| compound | symmetry | theory | plasma frequency ω_p [eV] | Fermi-surface rms average of v_F [×10⁵ m/s] | resistivity–mean free path product (ρλ) [×10⁻¹⁶ Ω m²] | lowest plasma frequency ω_p [eV] | maximum plasma frequency [eV] | resistivity scaling figure of merit ρλ for the best axis [×10⁻¹⁶ Ω m²] |
|---|---|---|---|---|---|---|---|---|
| KTi8O16 | P-1 | r²SCAN+U | 0.22 | 0.54 | 626 | 0.13 | 0.26 | 403 |
| MnAu3 | Pmmn | r2SCAN | 6.88 | 9.15 | 10.5 | 6.54 | 7.45 | 9.25 |
| Ba3Ag2In | Cmmm | r2SCAN | 3.32 | 4.94 | 23.1 | 2.66 | 3.82 | 18.5 |
| MgNi2P | Pnma | r2SCAN | 2.53 | 2.98 | 25.0 | 1.78 | 2.97 | 20.0 |
| Sc4RuBi | C2/c | r2SCAN | 1.56 | 1.73 | 38.0 | 1.11 | 2.00 | 24.1 |
| Sr5YS6 | C2/m | r²SCAN+rVV10 | 2.67 | 5.85 | 41.1 | 2.53 | 2.90 | 35.1 |
| BaSr2Ag2 | P4/mbm | r2SCAN | 2.07 | 3.38 | 43.5 | 2.01 | 2.18 | 38.9 |
| Ti6CoZn | I4/mmm | r2SCAN | 2.19 | 1.93 | 21.9 | 1.70 | 2.39 | 18.9 |
| Ti5Rh | Cmmm | r2SCAN | 2.70 | 2.24 | 17.0 | 2.52 | 2.99 | 14.1 |
| Hf5CuPb3 | P63/mcm | r2SCAN | 2.85 | 3.06 | 20.1 | 1.85 | 4.19 | 10.1 |
| Mg7Ga2 | P-31m | r2SCAN | 6.05 | 9.03 | 13.0 | 5.69 | 6.23 | 12.4 |
| DyNiGe3 | Cmmm | r2SCAN | 4.14 | 6.92 | 21.3 | 2.57 | 4.82 | 15.9 |